ferberite (iron tungstate) (space group P2/c), start: r²SCAN; DFT (r2SCAN); r2SCAN mean-field band gap underlying one-shot GW 0.53 eV
HfV2O6 (space group C2/m), start: r²SCAN; DFT (r2SCAN); r2SCAN mean-field band gap underlying one-shot GW 0.92 eV
strontium copper tellurate (Sr2CuTeO6) (space group I4/m), start: r²SCAN; DFT (r2SCAN); r2SCAN mean-field band gap underlying one-shot GW 1.14 eV
MgCo2Mn2O8 (space group Imm2), start: r²SCAN; DFT (r2SCAN); r2SCAN mean-field band gap underlying one-shot GW 1.38 eV